Simulation summary

r²SCAN+rVV10 run on TlGaF6 (R-3, No. 148), neutral Ga vacancy, simulation box of 32 atoms finished: net μ_spin per cell = 3 μB, maximum site-projected spin moment = 0.525 μB
LDA run on rock-salt tin selenide (Fm-3m, No. 225), Co replacing Sn, 6.25% Co-doped finished: maximum site-projected spin moment = 2.022 μB